Calculated properties

## lead telluride (PbTe) [P63/mmc], +0.8% [11-20] uniaxial strain
MS2 results
strain energy per atom: 0.213 meV/atom
uniaxial stress (tension positive): 0.266 GPa